We ran r2SCAN ΔSCF on an In atom (neighbours O at 1.98, 2.05, 2.06, 2.25 and 2.32 Å; nearest metal Zn at 2.91 Å) in amorphous InGaZnO4 (cooled at 3 K/ps) (defect-free, quenched sample 3) (remark: not checked against measurements; a learned potential made the glass) and found that its ΔE_B(In 3d) with respect to the pristine-film In average is -0.32 eV.